Simulation summary

Formula  System  Functional  Remark  Initial-state oxygen 1s core-electron binding energy minus its mean value in the film without defects [eV]  Initial-state oxygen 1s core-electron binding energy minus that of the same atom without the defect [eV]
amorphous In-Ga-Zn oxide (In:Ga:Zn = 10:1:1)  O atom (bonded to 2 In and 1 Zn; 2.63 Å from the defect) at interstitial H (charge +1; as a hydroxyl; nearest metals In at 2.7 Å, In at 2.7 Å, In at 2.9 Å, Zn at 3.1 Å and In at 3.1 Å)  r2SCAN  not checked against measurements; a learned potential made the glass; without the cell's charged background, about 0.2 eV higher per unit of positive charge; with the core hole its sign may differ  -0.61  0.05
amorphous Ga-Zn oxide (Ga:Zn = 1:2)  O atom (bonded to 1 Ga and 3 Zn; 3.37 Å from the defect) at interstitial H (charge -1; as a hydroxyl; nearest metals Ga at 2.3 Å, Zn at 2.4 Å, Zn at 2.6 Å, Zn at 2.7 Å and Zn at 3.0 Å)  r2SCAN  not checked against measurements; a learned potential made the glass; metals trap two of the electrons, and in HSE06 such forms are almost never as stable as charge +1; includes a lasting rearrangement of the glass; without the cell's charged background, about 0.2 eV higher per unit of positive charge; with the core hole its sign may differ  0.12  0.03
non-crystalline Ga-Zn oxide of metal composition Ga:Zn = 2:1  O atom (bonded to 2 Ga and 1 Zn; 3.73 Å from the defect) at interstitial H (charge -1; as a hydroxyl; nearest metals Ga at 2.4 Å, Zn at 2.5 Å, Zn at 3.1 Å, Ga at 3.1 Å and Zn at 3.2 Å)  r2SCAN  not checked against measurements; a learned potential made the glass; it may ionize in a larger cell; metals trap two of the electrons; without the cell's charged background, about 0.2 eV higher per unit of positive charge; with the core hole its sign may differ  0.18  -0.17
amorphous In-Zn oxide (In:Zn = 2:1)  O atom (bonded to 3 In; 3.09 Å from the defect) at an O vacancy holding one H (charge +1; as H on metal; the missing O was bonded to 4 In; nearest metals In at 2.1 Å, In at 2.2 Å, In at 2.4 Å, In at 2.8 Å and Zn at 3.7 Å)  r2SCAN  not checked against measurements; a learned potential made the glass; the structure isn't a minimum in HSE06; without the cell's charged background, about 0.2 eV higher per unit of positive charge; with the core hole its sign may differ  0.35  0.18
non-crystalline In-Ga oxide of metal composition In:Ga = 1:5  O atom (bonded to 3 Ga; 3.71 Å from the defect) at interstitial H (charge +1; as a hydroxyl; nearest metals Ga at 2.3 Å, Ga at 2.6 Å, Ga at 2.8 Å, Ga at 2.8 Å and Ga at 2.8 Å)  r2SCAN  not checked against measurements; a learned potential made the glass; without the cell's charged background, about 0.2 eV higher per unit of positive charge; with the core hole its sign may differ  0.17  0.34
amorphous In-Ga oxide (In:Ga = 2:1)  O atom (bonded to 3 In; 3.96 Å from the defect) at an O vacancy (charge 0; the missing O was bonded to 1 In and 2 Ga; nearest metals Ga at 1.7 Å, Ga at 2.0 Å, In at 2.4 Å, In at 2.9 Å and Ga at 3.7 Å)  r2SCAN  not checked against measurements; a learned potential made the glass; it may ionize in a larger cell; with the core hole its sign may differ  0.17  -0.01
amorphous In-Ga oxide (In:Ga = 1:2)  O atom (bonded to 1 In and 2 Ga; 3.14 Å from the defect) at an O vacancy holding one H (charge -1; as H on metal; the missing O was bonded to 1 In and 3 Ga; nearest metals Ga at 1.4 Å, Ga at 2.0 Å, Ga at 2.3 Å, In at 3.1 Å and Ga at 3.3 Å)  r2SCAN  not checked against measurements; a learned potential made the glass; metals trap two of the electrons, and in HSE06 such forms are almost never as stable as charge +1; without the cell's charged background, about 0.2 eV higher per unit of positive charge; with the core hole its sign may differ  0.07  0.24
amorphous In-Ga-Zn oxide (In:Ga:Zn = 2:1:3)  O atom (bonded to 1 In and 3 Zn; 2.79 Å from the defect) at interstitial H (charge -1; as H on metal; nearest metals Zn at 1.7 Å, Zn at 1.9 Å, Zn at 2.5 Å, Zn at 2.8 Å and Zn at 3.1 Å)  r2SCAN  not checked against measurements; a learned potential made the glass; usually not the lowest form at this charge; includes a lasting rearrangement of the glass; without the cell's charged background, about 0.2 eV higher per unit of positive charge; with the core hole its sign may differ  0.02  -0.48
non-crystalline In–Ga–Zn oxide with [In]:[Ga]:[Zn] = 1:3:2  O atom (bonded to 3 Ga; 2.86 Å from the defect) at interstitial H (charge +1; as a hydroxyl; nearest metals Ga at 2.4 Å, In at 2.5 Å, In at 2.5 Å, Zn at 2.7 Å and Ga at 2.9 Å)  r2SCAN  not checked against measurements; a learned potential made the glass; without the cell's charged background, about 0.2 eV higher per unit of positive charge; with the core hole its sign may differ  0.80  0.28
non-crystalline In–Ga–Zn oxide with [In]:[Ga]:[Zn] = 3:2:1  O atom (bonded to 2 In and 2 Ga; 2.57 Å from the defect) at an O vacancy holding one H (charge +1; as H on metal; the missing O was bonded to 2 In and 1 Ga; nearest metals Ga at 1.8 Å, In at 2.2 Å, In at 2.3 Å, In at 3.6 Å and Ga at 3.7 Å)  r2SCAN  not checked against measurements; a learned potential made the glass; without the cell's charged background, about 0.2 eV higher per unit of positive charge; with the core hole its sign may differ  0.19  0.37
non-crystalline In–Ga–Zn oxide with [In]:[Ga]:[Zn] = 5:1:3  O atom (bonded to 2 In and 2 Zn; 3.86 Å from the defect) at an O vacancy holding one H (charge -1; as H on metal; the missing O was bonded to 4 In; nearest metals In at 1.7 Å, In at 1.8 Å, In at 2.2 Å, In at 2.4 Å and Zn at 3.2 Å)  r2SCAN  not checked against measurements; a learned potential made the glass; it may ionize in a larger cell; metals trap two of the electrons, and in HSE06 such forms are almost never as stable as charge +1; without the cell's charged background, about 0.2 eV higher per unit of positive charge; with the core hole its sign may differ  0.13  0.07
non-crystalline In–Ga–Zn oxide with [In]:[Ga]:[Zn] = 1:4:1  O atom (neighbours Ga at 1.86 Å (which has 5 O), Ga at 1.86 Å (3 O); 3.15 Å from the defect) at an O vacancy (charge 0; the missing O was bonded to 3 Ga; nearest metals Ga at 1.5 Å, Ga at 1.7 Å, Ga at 2.5 Å, Ga at 3.3 Å and Ga at 3.5 Å)  r2SCAN  not checked against measurements; a learned potential made the glass; with the core hole its sign may differ  -0.38  -0.27
amorphous InGaZnO4 (cooled at 3 K/ps)  O atom (bonded to 2 Ga and 1 Zn; to 2 Ga and 2 Zn without the defect; 2.65 Å from the defect) at an O vacancy with one H 2.1 Å away (charge -1; as H on metal; the missing O was bonded to 2 In, 1 Ga and 1 Zn; the metals nearest to the vacant site are In at 1.3 Å, In at 2.1 Å, Ga at 2.3 Å, Zn at 2.7 Å and Ga at 3.4 Å)  r2SCAN  not checked against measurements; a learned potential made the glass; metals trap two of the electrons, and in HSE06 such forms are almost never as stable as charge +1; without the cell's charged background, about 0.2 eV higher per unit of positive charge; with the core hole its sign may differ  0.24  0.21
amorphous In2O3  O atom (bonded to 4 In; 2.58 Å from the defect) at an O vacancy (charge 0; the missing O was bonded to 4 In; nearest metals In at 1.8 Å, In at 1.9 Å, In at 2.2 Å, In at 2.9 Å and In at 3.5 Å)  r2SCAN  not checked against measurements; a learned potential made the glass; it may ionize in a larger cell; with the core hole its sign may differ  0.25  0.17
non-crystalline In–Ga–Zn oxide with [In]:[Ga]:[Zn] = 2:1:2  O atom (bonded to 2 In and 1 Zn; 3.48 Å from the defect) at interstitial H (charge +1; as a hydroxyl; nearest metals Zn at 2.4 Å, In at 2.7 Å, In at 2.7 Å, In at 2.8 Å and Zn at 2.9 Å)  r2SCAN  not checked against measurements; a learned potential made the glass; without the cell's charged background, about 0.2 eV higher per unit of positive charge; with the core hole its sign may differ  -0.77  -0.18
amorphous In-Zn oxide (In:Zn = 1:2)  O atom (bonded to 1 In and 3 Zn; 2.64 Å from the defect) at an O vacancy with two H 4.1 and 4.2 Å away (charge 0; as two H on metals; the missing O was bonded to 4 In; the metals nearest to the vacant site are In at 2.3 Å, In at 2.6 Å, In at 2.6 Å, In at 2.8 Å and Zn at 3.0 Å)  r2SCAN  not checked against measurements; a learned potential made the glass; with the core hole its sign may differ  0.03  -0.24